YGeS(100) (I4/mmm, no. 139), thickness t = 7.5 Å
functional: HISS
computed band gap: 0.00 eV

MnNi3 (P63/mmc)
functional: AM05
computed band gap: 0.00 eV
experiment: MnNi3 (ordered fcc, Pm-3m): band gap 0 eV (metallic, no gap)

Co₂Fe₇(0001) (P3̄m1, no. 164), thickness t = 14.6 Å
functional: hybrid DFT (HSE06)
computed band gap: 0.00 eV

In2Al2BP5 (Cm)
functional: DFT (PBEsol)
computed band gap: 0.56 eV

Sn2SiGe2 (C2/m), (010) surface, 5.7 Å film
functional: r2SCAN+rVV10
computed band gap: 0.00 eV

Cu₄Mg₂Ca (I4/mcm, no. 140)
functional: HISS
computed band gap: 0.00 eV

Ru₄MoTi₅(101) (P4/mmm, no. 123), thickness t = 12.0 Å
functional: DFT (PBEsol)
computed band gap: 0.00 eV

ordered Hg₀.₅Zn₀.₅S(010) (Pna2₁, no. 33), thickness t = 15.9 Å
functional: hybrid DFT (HSE06)
computed band gap: 2.14 eV